We ran r²SCAN on Hf on Si's site next to a vacancy of Si in β-Si3N4 [P63/m] (remark: the host may rearrange around Hf_Si–v_Si(-1); Hf_Si–v_Si can rearrange into a lower defect; v_Si can rearrange into a lower defect) and found that its binding energy (positive if they attract) (Hf_Si(0) + v_Si(-1) → Hf_Si–v_Si(-1)) is 1.58 eV.
When the complex formed by Ga replacing Si and P replacing Ge in zincblende Si₀.₅Ge₀.₅ (compositionally ordered alloy) is calculated with HSE06, the binding energy (positive if they attract) (Fermi level at the valence band's top) is 0.68 eV, the binding energy (positive if they attract) (Fermi level at mid-gap) is 0.68 eV, the binding energy (positive if they attract) (Fermi level at the conduction band's bottom) is 0.68 eV and the binding energy (positive if they attract) (between neutral defects) is 1.78 eV.
When the complex formed by Ca replacing Ga and Ge replacing Ga in β-Ga₂O₃ is calculated with PBE0, the binding energy (positive if they attract) (Ca_Ga(0) + Ge_Ga(+1) → Ca_Ga–Ge_Ga(+1)) is 0.23 eV and the binding energy (positive if they attract) (Ca_Ga(-1) + Ge_Ga(+1) → Ca_Ga–Ge_Ga(0)) is 0.50 eV.
We ran r²SCAN on the complex formed by Si replacing La and Si replacing La in hexagonal La₂O₃ [P3̄m1] and found that its binding energy (positive if they attract) (Si_La(+1) + Si_La(+1) → Si_La–Si_La(+2)) is -0.06 eV and its binding energy (positive if they attract) (Si_La(-1) + Si_La(+1) → Si_La–Si_La(0)) is 0.74 eV.
When the complex formed by Y replacing Al and Zn replacing Al in wurtzite AlN is calculated with HSE06, the binding energy (positive if they attract) (Fermi level at the valence band's top) is 0.15 eV, the binding energy (positive if they attract) (Fermi level at mid-gap) is 0.04 eV, the binding energy (positive if they attract) (Fermi level at the conduction band's bottom) is 0.04 eV and the binding energy (positive if they attract) (between neutral defects) is 0.22 eV.
When the complex formed by Sr replacing Hf and Ti replacing Hf in monoclinic HfO₂ is calculated with r²SCAN, the binding energy (positive if they attract) (Sr_Hf(-2) + Ti_Hf(0) → Sr_Hf–Ti_Hf(-2)) is 0.42 eV and the binding energy (positive if they attract) (Sr_Hf(-2) + Ti_Hf(-1) → Sr_Hf–Ti_Hf(-3)) is -0.20 eV.
When F on O's site next to Zr on Al's site in α-Al2O3 [R-3c] is calculated with HSE06, the binding energy (positive if they attract) (F_O(+1) + Zr_Al(+1) → F_O–Zr_Al(+2)) is -0.50 eV, the binding energy (positive if they attract) (F_O(+1) + Zr_Al(0) → F_O–Zr_Al(+1)) is 0.19 eV, the binding energy (positive if they attract) (F_O(+1) + Zr_Al(-1) → F_O–Zr_Al(0)) is 1.08 eV, the binding energy (positive if they attract) (F_O(-1) + Zr_Al(0) → F_O–Zr_Al(-1)) is 2.09 eV and the binding energy (positive if they attract) (F_O(-1) + Zr_Al(-1) → F_O–Zr_Al(-2)) is 2.38 eV.
When Hf on In's site next to a vacancy of In in bixbyite In2O3 [Ia-3] is calculated with HSE06 (remark: Hf_In–v_In(+2) can rearrange into a lower defect; the host may rearrange around Hf_In–v_In(+2); the host may rearrange around v_In(+1)), the binding energy (positive if they attract) (Hf_In(+1) + v_In(+1) → Hf_In–v_In(+2)) is 0.20 eV.
We ran HSE06 on the complex formed by N at a substitutional site and P at a substitutional site in diamond-cubic Ge and found that its binding energy (positive if they attract) (N_Ge(-1) + P_Ge(+1) → N_Ge–P_Ge(0)) is 1.12 eV.
When the complex formed by P replacing Si and a Si-site vacancy in ZrSiO₄ [I4₁/amd] is calculated with HSE06 (remark: P_Si–v_Si can rearrange into a lower defect; the host may rearrange around v_Si(-1); v_Si can rearrange into a lower defect), the binding energy (positive if they attract) (P_Si(+1) + v_Si(-1) → P_Si–v_Si(0)) is 0.09 eV.
When F on O's site next to Sn on Zn's site in wurtzite ZnO [P63mc] is calculated with HSE06, the binding energy (positive if they attract) (Fermi level at the valence band's top) is -1.19 eV, the binding energy (positive if they attract) (Fermi level at mid-gap) is -1.19 eV, the binding energy (positive if they attract) (Fermi level at the conduction band's bottom) is 0.80 eV and the binding energy (positive if they attract) (between neutral defects) is 0.80 eV.
We ran HSE06 on the complex formed by F replacing O and P replacing Si in α-quartz SiO₂ [P3₂21] and found that its binding energy (positive if they attract) (F_O(-1) + P_Si(+1) → F_O–P_Si(0)) is 3.05 eV.
When the complex formed by a Cu-site vacancy and an O-site vacancy in Cu₂O [Pn3̄m] is calculated with r²SCAN, the binding energy (positive if they attract) (v_Cu(-1) + v_O(0) → v_Cu–v_O(-1)) is -0.43 eV.
When the complex formed by B replacing Ga and S replacing As in zincblende GaAs is calculated with HSE06, the binding energy (positive if they attract) (Fermi level at the valence band's top) is -0.38 eV, the binding energy (positive if they attract) (Fermi level at mid-gap) is -0.38 eV, the binding energy (positive if they attract) (Fermi level at the conduction band's bottom) is -0.22 eV and the binding energy (positive if they attract) (between neutral defects) is -0.22 eV.
We ran HSE06 on the complex formed by Be at a substitutional site and interstitial H in C [Fd3̄m] and found that its binding energy (positive if they attract) (Fermi level at the valence band's top) is 2.58 eV, its binding energy (positive if they attract) (Fermi level at mid-gap) is 4.09 eV, its binding energy (positive if they attract) (Fermi level at the conduction band's bottom) is 0.06 eV and its binding energy (positive if they attract) (between neutral defects) is 4.20 eV.
When the complex formed by Cd replacing Ga and Mn replacing Ga in hexagonal GaN is calculated with HSE06, the binding energy (positive if they attract) (Cd_Ga(0) + Mn_Ga(+1) → Cd_Ga–Mn_Ga(+1)) is 1.14 eV, the binding energy (positive if they attract) (Cd_Ga(-1) + Mn_Ga(+1) → Cd_Ga–Mn_Ga(0)) is 0.76 eV, the binding energy (positive if they attract) (Cd_Ga(-1) + Mn_Ga(0) → Cd_Ga–Mn_Ga(-1)) is 0.33 eV and the binding energy (positive if they attract) (Cd_Ga(-1) + Mn_Ga(-1) → Cd_Ga–Mn_Ga(-2)) is -0.48 eV.